Calculated properties

According to PET-OMAD-S (machine-learned potential), the (110) surface of Mg4TiPt5 [P4/mmm] (6.2 Å film) has a surface energy of 1.5 J/m².
According to DFT-r2SCAN, a (0 0 1)-oriented surface of Sc6Ru5Ag [Immm, orthorhombic] (film thickness 20.2 Å) has a surface energy of 2.1 J/m².
According to DFT-r2SCAN, a (0 1 0)-oriented surface of Ag2CdSiS3Se [Cm, monoclinic] (film thickness 3.9 Å) has a surface energy of 0.4 J/m².
According to DFT (LDA), a (0 1 0)-oriented surface of HfPtSi2 [Pmn21, orthorhombic] (film thickness 5.7 Å) (remark: doubtful: it includes the strain energy of another functional's geometry) has a surface energy of 1.9 J/m².
According to DFT-r2SCAN, a (11-20)-oriented surface of ordered Mg0.2Cd0.2Hg0.6S [R3m, rhombohedral] (film thickness 8.3 Å) has a surface energy of 0.3 J/m².
At the PET-OMAD-S (machine-learned potential) level, a (0 0 1)-oriented surface of ScTe2 [Immm, orthorhombic] (film thickness 13.5 Å) shows a surface energy of 1.3 J/m².
According to DFT-r2SCAN, the (10-11) surface of geikielite (MgTiO3) [R-3] (16.7 Å film) has a surface energy of 1.5 J/m².
According to HSE12, a (0 1 0)-oriented surface of SrBiO2Br [P21/m, monoclinic] (film thickness 8.5 Å) (remark: doubtful: it includes the strain energy of another functional's geometry) has a surface energy of 0.4 J/m².
According to DFT-HSE06, a (1 0 0)-oriented surface of Sc4TiN4 [I4/m, tetragonal] (film thickness 13.9 Å) (remark: doubtful: it includes the strain energy of another functional's geometry) has a surface energy of 1.9 J/m².
According to DFT-PBEsol, a (1 0 0)-oriented surface of Ge2C [I-4m2, tetragonal] (film thickness 5.2 Å) has a surface energy of 1.4 J/m².
According to BLYP, a (1 0 0)-oriented surface of LaRuNAs [P4/nmm, tetragonal] (film thickness 4.0 Å) (remark: doubtful: it includes the strain energy of another functional's geometry) has a surface energy of 0.8 J/m².
According to DFT-HSE06, a (1 1 0)-oriented surface of MgHf3N [Cmcm, orthorhombic] (film thickness 9.4 Å) (remark: doubtful: it includes the strain energy of another functional's geometry) has a surface energy of 2.2 J/m².
At the MACE-MPA-0 (machine-learned potential) level, a (0 1 0)-oriented surface of CsRbHOCl [Cm, monoclinic] (film thickness 10.8 Å) (remark: doubtful) shows a surface energy of 0.4 J/m².
At the HSEsol level, a (10-10)-oriented surface of Y2MnGa3 [P63/mmc, hexagonal] (film thickness 14.3 Å) (remark: doubtful: it includes the strain energy of another functional's geometry) shows a surface energy of 1.3 J/m².
According to DFT-PBEsol, the (110) surface of Y5Ag [P4/mmm] (7.5 Å film) has a surface energy of 1.0 J/m².
According to r2SCAN+D3(BJ), a (1 1 0)-oriented surface of YTaN2O [Pmc21, orthorhombic] (film thickness 9.4 Å) has a surface energy of 1.7 J/m².
According to EAM (force field), a (11-20)-oriented surface of PdNiCu2 [R-3m, rhombohedral] (film thickness 3.9 Å) has a surface energy of 1.8 J/m².
At the DFT-HSE06 level, a (1 1 0)-oriented surface of TiIr2In [P4/mmm, tetragonal] (film thickness 6.3 Å) (remark: doubtful: it includes the strain energy of another functional's geometry) shows a surface energy of 2.1 J/m².
At the DFT-PBEsol level, a (1 1 0)-oriented surface of KNaPdSe2 [Cmc21, orthorhombic] (film thickness 7.1 Å) shows a surface energy of 0.8 J/m².
According to MACE-MPA-0 (machine-learned potential), a (0 0 1)-oriented surface of MgScZn3 [Cmcm, orthorhombic] (film thickness 6.5 Å) has a surface energy of 1.1 J/m².
According to DFT-r2SCAN, a (1 0 0)-oriented surface of Zr6MoAg [C2/m, monoclinic] (film thickness 4.7 Å) has a surface energy of 1.5 J/m².
At the DFT-PBEsol level, a (11-20)-oriented surface of Y2PtTe [R-3m, rhombohedral] (film thickness 8.2 Å) shows a surface energy of 1.0 J/m².
According to r2SCAN+rVV10+SOC, a (0 0 1)-oriented surface of HfCoSi [Pnma, orthorhombic] (film thickness 10.5 Å) (remark: doubtful: it includes the strain energy of another functional's geometry) has a surface energy of 3.1 J/m².
According to DFT-PBEsol, the (10-10) surface of CdCo2F6 [P-31m] (13.4 Å film) has a surface energy of 0.7 J/m².
According to HISS, a (11-20)-oriented surface of Y5CN4 [R-3m, rhombohedral] (film thickness 6.9 Å) (remark: doubtful: it includes the strain energy of another functional's geometry) has a surface energy of 2.1 J/m².
At the r2SCAN+D4 level, a (1 0 0)-oriented surface of Rb3AuI2 [I4/mmm, tetragonal] (film thickness 5.1 Å) shows a surface energy of 0.2 J/m².
At the DFT-HSE06 level, the (010) surface of VCoNi2Si5 [Imm2] (3.8 Å film) (remark: doubtful: it includes the strain energy of another functional's geometry) shows a surface energy of 1.8 J/m².
According to DFT-PBEsol, a (0 1 0)-oriented surface of FeCo3Pt [P21/m, monoclinic] (film thickness 3.6 Å) has a surface energy of 2.6 J/m².
At the EAM (force field) level, the (110) surface of Ta2WMo6 [C2/m] (8.4 Å film) shows a surface energy of 2.5 J/m².
At the DFT-PBEsol level, a (11-20)-oriented surface of UCu2P2 [P-3m1, trigonal] (film thickness 7.7 Å) (remark: doubtful) shows a surface energy of 1.4 J/m².
According to MACE-MPA-0 (machine-learned potential), a (11-20)-oriented surface of Sc4GaGeC2 [P-6m2, hexagonal] (film thickness 8.2 Å) has a surface energy of 1.3 J/m².
According to r2SCAN+SOC, a (10-10)-oriented surface of NbMoSi [P-62m, hexagonal] (film thickness 6.0 Å) has a surface energy of 2.8 J/m².